First-principles data

formula, case, theory, remark, result
coherent interface of Rh(111) with Ru(0001), "1:1 lattice match, 0° rotation, strains of -0.6% and -0.6% in Ru", r2SCAN meta-GGA, not checked against measurements; an idealized interface, Wcl inside Rh (interfacial Rh layer stays attached) 4.34 J m-2
adsorbed Rh(CH2CHCH2)3 on Rh(111) with preadsorbed NH at 3.8 per nm², 1.57 nm² surface supercell, rev-vdW-DF2, -, shortest C–Rh bond length between adsorbate and surface 2.11 Å; shortest H–Rh bond length between adsorbate and surface 2.01 Å; longest rhodium-carbon bond length in the adsorbate 2.21 Å; longest C–C bond in the adsorbed species 1.47 Å